According to AM05, V3Mn3Sn2 in Pm (at 7.5 GPa) has a density of states within about 0.2 eV of the Fermi energy of 0.878 states/eV per atom, a near-E_F spin polarization of 3.75 % and a maximum local spin moment of 1.378 μ_B. At the DFT (PBEsol) level, TaCr3VN5 in Cm (+3.6% axial strain in the [010] direction) shows a density of states within about 0.2 eV of the Fermi energy of 0.733 states/eV per atom, a ΔE vs. the undeformed cell of 18.60 meV atom⁻¹ and a stress along the uniaxial loading direction (positive for tension) of 18.82 GPa. At the PBE+D3(BJ) level, PdTeSe in P3m1 (-2% biaxial strain in the (11-20) plane) shows a density of states within about 0.2 eV of the Fermi energy of 0.472 states/eV per atom, a ΔE vs. the undeformed cell of 6.469 meV atom⁻¹ and an average of the two in-plane principal stresses (tension taken as positive) of -2.435 GPa. At the optB88-vdW level, a freestanding sheet of FeS (+1.5% in-plane uniaxial strain perpendicular to the shortest lattice vector) shows a density of states within about 0.2 eV of the Fermi energy of 0.529 states/eV per atom, a ΔE vs. the undeformed cell of 0.672 meV atom⁻¹ and a 2D uniaxial stress σ (positive in tension) of 0.627 N/m. At the DFT (PBE) level, V2CO in P4/mmm (remark: not the ground state) shows a density of states within about 0.2 eV of the Fermi energy of 0.818 states/eV per atom, an avg. Fermi velocity v_F of 3.126 10⁵ m/s, a near-E_F spin polarization of 13.04 % and a maximum local spin moment of 1.039 μ_B. According to AM05, CoNi3Ge2Si2 in Pm (shear strain of +2.25% between the [001] and [010] directions) has a density of states within about 0.2 eV of the Fermi energy of 0.285 states/eV per atom. At the WC level, HfTiN2 in P4/mmm (at 10 GPa) shows a density of states within about 0.2 eV of the Fermi energy of 0.374 states/eV per atom and an avg. Fermi velocity v_F of 7.939 10⁵ m/s. According to r2SCAN meta-GGA, MnPtGe in P63/mmc has a density of states within about 0.2 eV of the Fermi energy of 0.437 states/eV per atom, a near-E_F spin polarization of -16.17 % and a maximum local spin moment of 4.003 μ_B. At the DFT (PBEsol) level, MgPd6Au in P4/mmm (+4.5% biaxial strain in the (110) plane, other dimensions held) shows a density of states within about 0.2 eV of the Fermi energy of 1.093 states/eV per atom, a ΔE vs. the undeformed cell of 63.02 meV atom⁻¹ and an average of the two in-plane principal stresses (tension taken as positive) of 13.27 GPa. At the r2SCAN+SOC level, Zn6GaSb in P-6m2 shows a density of states within about 0.2 eV of the Fermi energy of 0.349 states/eV per atom. According to DFT-LDA, PbGeCSe in P3m1 has a density of states within about 0.2 eV of the Fermi energy of 0.333 states/eV per atom and an avg. Fermi velocity v_F of 8.221 10⁵ m/s. According to DFT (PBEsol), SrHf5 in P2/m has a density of states within about 0.2 eV of the Fermi energy of 1.231 states/eV per atom. According to DFT (PBEsol), RbC8 in P6/mmm (+3% biaxial strain in the (0001) plane) has a density of states within about 0.2 eV of the Fermi energy of 0.224 states/eV per atom, a ΔE vs. the undeformed cell of 45.43 meV atom⁻¹ and an average of the two in-plane principal stresses (tension taken as positive) of 17.95 GPa. According to DFT (PBEsol), InGa2AlSe6 in R3 (remark: doubtful) has a density of states within about 0.2 eV of the Fermi energy of 0.019 states/eV per atom. At the DFT (PBEsol) level, LiLaZn4Ge4 in P4mm (+3% uniaxial strain along [110], other dimensions held) shows a density of states within about 0.2 eV of the Fermi energy of 0.204 states/eV per atom, a ΔE vs. the undeformed cell of 4.256 meV atom⁻¹ and a stress along the uniaxial loading direction (positive for tension) of 2.883 GPa. According to r2SCAN+rVV10, L12 MnNi3 has a density of states within about 0.2 eV of the Fermi energy of 0.484 states/eV per atom, an avg. Fermi velocity v_F of 4.189 10⁵ m/s, a near-E_F spin polarization of -34.20 % and a maximum local spin moment of 3.637 μ_B. Experiment gives it an ordered moment of 3.2 μB (for Mn, ordered alloy). According to AM05, CaCu5-type LaCu5 in P6/mmm has a density of states within about 0.2 eV of the Fermi energy of 0.662 states/eV per atom. According to DFT-LDA, Fe3Ni5 in Pmm2 (ε_biax = -1% in the (001) plane) has a density of states within about 0.2 eV of the Fermi energy of 1.016 states/eV per atom, a near-E_F spin polarization of -61.60 % and a maximum local spin moment of 2.563 μ_B. According to DFT-LDA, rock-salt NdS has a density of states within about 0.2 eV of the Fermi energy of 2.176 states/eV per atom, an avg. Fermi velocity v_F of 1.046 10⁵ m/s, a near-E_F spin polarization of 90.30 % and a maximum local spin moment of 3.825 μ_B. At the DFT (PBE) level, VMo2TaC4 in R3m (-4.5% biaxial strain in the (10-10) plane, other dimensions held) shows a density of states within about 0.2 eV of the Fermi energy of 0.481 states/eV per atom, a ΔE vs. the undeformed cell of 110.9 meV atom⁻¹ and an average of the two in-plane principal stresses (tension taken as positive) of -42.67 GPa. At the DFT-LDA level, PdAgCuBi in P3m1 (at the lattice parameters of PdAgCuIn) shows a density of states within about 0.2 eV of the Fermi energy of 0.332 states/eV per atom. At the DFT (PBEsol) level, L10 PdZn in P4/mmm (+1.6% axial strain in the [001] direction) shows a density of states within about 0.2 eV of the Fermi energy of 0.210 states/eV per atom, an avg. Fermi velocity v_F of 11.59 10⁵ m/s, a ΔE vs. the undeformed cell of 0.716 meV atom⁻¹ and a stress along the uniaxial loading direction (positive for tension) of 1.375 GPa. According to DFT (PBE), ZrNbN2 in P4/mmm (-3% uniaxial strain along [110], other dimensions held) has a density of states within about 0.2 eV of the Fermi energy of 0.432 states/eV per atom and a stress along the uniaxial loading direction (positive for tension) of -21.10 GPa. According to DFT (PBE), Ti4C3N in R-3m (-3% biaxial strain in the (0001) plane, other dimensions held) has a density of states within about 0.2 eV of the Fermi energy of 0.224 states/eV per atom, a ΔE vs. the undeformed cell of 39.06 meV atom⁻¹ and an average of the two in-plane principal stresses (tension taken as positive) of -21.90 GPa.